DFT results

According to r2SCAN with spin–orbit coupling, valence-band holes in rhombohedral bismuth molybdenum oxide (Bi6MoO12) (space group R-3, no. 148) has a highest power factor over relaxation time (300 K) of 9.0 ×10¹⁰ W/(m K² s), a highest power factor over relaxation time (600 K) of 22 ×10¹⁰ W/(m K² s) and a highest power factor over relaxation time (900 K) of 28 ×10¹⁰ W/(m K² s). At the HSE06 with spin–orbit coupling level, electron transport in monoclinic Ga2Ge2O7 (space group C2/m, no. 12) shows a highest power factor over relaxation time (300 K) of 2.2 ×10¹⁰ W/(m K² s), a highest power factor over relaxation time (600 K) of 6.2 ×10¹⁰ W/(m K² s) and a highest power factor over relaxation time (900 K) of 11 ×10¹⁰ W/(m K² s).